Simulation summary

compound	space group	theory	result	measured
Ti2BS	No. 194	PBE	calculated density 4.32 g/cm3; signed distance to the hull of all other phases (positive above) 88 meV per atom; cohesive energy (E_coh) 6.07 eV atom⁻¹; N(E_F) 0.58 per eV per atom	-
sodium nickel oxide (NaNiO2)	No. 14	r²SCAN+U	calculated density 4.80 g/cm3	NaNiO2 (monoclinic low-temperature form, C2/m): density = 4.72 g/cm³
FeOsSi2	P4/mmm	r2SCAN	calculated density 10.86 g/cm3; signed distance to the hull of all other phases (positive above) 122 meV per atom; cohesive energy (E_coh) 5.78 eV atom⁻¹; N(E_F) 0.18 per eV per atom	-
lutetium tantalate (LuTaO4)	No. 141	PBE	calculated density 8.04 g/cm3; signed distance to the hull of all other phases (positive above) 114 meV per atom; cohesive energy (E_coh) 7.23 eV atom⁻¹	LuTaO4 (phase not stated): density = 9.75 g/cm³
Mg2SnS4	No. 121	r2SCAN	calculated density 2.75 g/cm3; signed distance to the hull of all other phases (positive above) 59 meV per atom; cohesive energy (E_coh) 3.75 eV atom⁻¹	Mg2SnS4 (orthorhombic, Pnma): density = 3.237 g/cm³ (single crystal, calculated from X-ray cell)
Na2MgMnSe4	P21/m	r2SCAN	calculated density 4.19 g/cm3; signed distance to the hull of all other phases (positive above) 32 meV per atom; cohesive energy (E_coh) 3.24 eV atom⁻¹; N(E_F) 0.32 per eV per atom	-
KBaSb	No. 216	r²SCAN+rVV10	calculated density 3.60 g/cm3; cohesive energy (E_coh) 2.94 eV atom⁻¹	-
CuBrCl5	No. 2	r²SCAN+rVV10	calculated density 2.68 g/cm3; signed distance to the hull of all other phases (positive above) 75 meV per atom; cohesive energy (E_coh) 2.10 eV atom⁻¹	-